Ag-Au-In compound Ag2AuIn (P4/mmm) by DFT-r2SCAN (remark: doubtful: the cell and its end members may not have kept one structure) => formation energy referenced to the Pm-3m phases of Ag3In and Au3In -49.11 meV atom⁻¹